Formula; Symmetry; Case; Functional; Remark; Configurational energy relative to the ordered P3m1 structure containing 8% unlike pairs [meV atom⁻¹]
Nb₂SSeTe₂; P3m1; P3m1 ordering, 4% unlike pairs; MACE-MPA-0 (machine-learned potential); doubtful: it includes the strain energy of another functional's geometry; 3.527